Simulation summary

hybrid DFT (HSE06) predicts that CaCo2Pb2 (I4/mmm) has a theoretical band gap E_g of 0.00 eV.
HISS predicts that TiMoReS6 (P3m1) (at 2 GPa) has a theoretical band gap E_g of 0.00 eV.
DFT (PBEsol) gives CuMoFe2Pt4 (P4/mmm) (biaxial ε_∥ = +1.5%, (001) plane) a theoretical band gap E_g of 0.00 eV.
DFT (PBEsol) predicts that MgCd3Zn2Se6 (Cm) (-0.5% biaxial strain in the (001) plane) has a theoretical band gap E_g of 0.88 eV.
PBEsol+DMFT gives FeCo4Pt6Ni (Pmm2) a theoretical band gap E_g of 0.00 eV.
DFT-LDA gives GeFBr (P2_1/m) a theoretical band gap E_g of 2.30 eV.
DD-PBE0 predicts that Ba2UP2O10 (C2/m) (biaxial ε_∥ = +0.75%, (100) plane) has a theoretical band gap E_g of 6.26 eV.
DFT (PBEsol) gives IrPb2 (C2/m) a theoretical band gap E_g of 0.00 eV.
hybrid DFT (HSE06) gives Cu4In3Bi (Pmm2) a theoretical band gap E_g of 0.00 eV.
hybrid DFT (HSE06) gives CaCe2O4 (Fd-3m) a theoretical band gap E_g of 2.21 eV.
hybrid DFT (HSE06) predicts that TeSeO4 (Ima2) (biaxial ε_∥ = -4.5%, (100) plane) has a theoretical band gap E_g of 3.82 eV.
B3LYP predicts that YAlCl6 (C2) (+2% biaxial (001) strain at constant perpendicular cell length) has a theoretical band gap E_g of 6.14 eV.
Experimentally, HgS (P3221) has a band gap of 2.1 eV (cinnabar (alpha), direct). HSE06+D3(BJ) predicts that cinnabar (HgS) (P3221) has a theoretical band gap E_g of 2.09 eV.
PBEsol+DMFT predicts that CrRh2Pb (I4/mmm) (biaxial ε_∥ = -1%, (001) plane) has a theoretical band gap E_g of 0.00 eV.
HSE06+D3(BJ) predicts that C7H6N4S (P-1) has a theoretical band gap E_g of 2.88 eV.
hybrid DFT (HSE06) gives Ag5Au2 (I4/mmm) (+1% biaxial strain in the (100) plane) a theoretical band gap E_g of 0.00 eV.